Computed values

Crystal, Space group, Method, Result
ScHfPd2, Fm-3m, r2SCAN, interband ε2 (0.5 eV) 22; interband ε2 (0.75 eV) 14; interband ε2 (1 eV) 11; interband ε2 (1.25 eV) 12; interband ε2 (1.5 eV) 8.7; interband ε2 (2 eV) 6.0
C20H12N2O2, P-1, r2SCAN+rVV10, mean electron effective mass 3.60 m_e
Zr6ON, P-31c, r2SCAN, mean Bader basin volume (Zr) 20.4 Å³; mean Bader basin volume (O) 10.6 Å³; mean Bader basin volume (N) 11.8 Å³
CsCl-type CdO, -, r2SCAN, unscreened plasma energy of free electrons 1.10 eV; lowest plasmon 8.12 eV; sunlight absorbed by an opaque piece 77 %; daylight through a 10 nm film 66 %; mean interband ε2 from 800 to 2500 nm 1.2
β-Cu2P2O7, -, r2SCAN+U, nearest neighbours (P–O) 1.51 Å; nearest neighbours (Cu–O) 1.92 Å
KCaI3, Cmcm, HSE06, calculated least direct gap 4.77 eV; calculated band gap with spin-orbit coupling 4.31 eV; calculated least direct gap with spin-orbit coupling 4.45 eV
Sc7Sb, Fm-3m, r2SCAN, states at Fermi level with spin-orbit coupling 0.98 per eV per atom
Ba3Zn2Ga3, Cmcm, r2SCAN, nearest neighbours (Zn–Ga) 2.55 Å; nearest neighbours (Ba–Ga) 3.36 Å; nearest neighbours (Ba–Zn) 3.37 Å
Ag3PuBr7, Cm, r2SCAN+rVV10, net magnetic moment 0.00 μB/atom
Ba2MgZn3Ge4, P-4m2, r2SCAN, bulk modulus 58 GPa
WPdAu, P4/nmm, r2SCAN, mean Bader basin volume (W) 15.2 Å³; mean Bader basin volume (Pd) 15.3 Å³; mean Bader basin volume (Au) 17.6 Å³
TmV6Sn6, P6/mmm, r2SCAN, volume 18.3 Å³/atom
NiPd2As4, C2/m, r2SCAN, volume 16.8 Å³/atom
Eu2UF8, I4/mmm, HSE06, calculated least direct gap 0.12 eV
La2ZnTiO6, R-3, r2SCAN, distance to the next valence band 0.03 eV
Y2Ru2Al, Immm, r2SCAN, field gradient Vzz (Y) -8.07 ×10²¹ V/m²; field gradient's asymmetry (Y) 0.30; field gradient Vzz (Ru) -11.2 ×10²¹ V/m²; field gradient's asymmetry (Ru) 0.35; quadrupole coupling size (Ru) 125 MHz; highest NQR line (Ru) 36.7 MHz